Calculated properties

According to PBEsol, ordered Sc0.25Al0.75N in R3m, No. 160 has a C33 of 393.3 GPa, a C44 of 23.45 GPa and a VRH Poisson's ratio of 0.352.
At the PBEsol+D3(BJ) level, ordered GaSe0.75S0.25 in Cm, No. 8 shows a direction-averaged hole mass mh (harmonic mean) of 0.293 mₑ.
At the PET-OMat-S (machine-learned potential) level, Re3Ir in Pm-3m, No. 221 (+1% biaxial strain parallel to (001)) shows a volume per atom of 15 A^3/atom.
At the HSE06 level, Cd2SnZn2Te5 in P1, No. 1 (Cm configuration, 37% heteroatomic pairs) (remark: doubtful: it includes the strain energy of another functional's geometry) shows a ΔE vs. Imm2 order of -3.374 meV atom⁻¹.
According to revTPSS, NbPt3 in P21/m, No. 11 (pressure: 5 GPa) has a density of electronic states g(E) within roughly 0.4 eV on either side of the Fermi level of 0.508 states/eV per atom.
According to PBEsol, Cd8S5Se2Te in P3m1 has a computed bandgap of 0.0 eV.
At the r2SCAN level, Pd4S in P-421c shows a volume per atom of 15 A^3/atom.
According to SevenNet-0 (machine-learned potential), ScCu5Au4 in C2/m, No. 12 (remark: without LO-TO splitting) has a top zone-centre optical mode of 203 cm-1.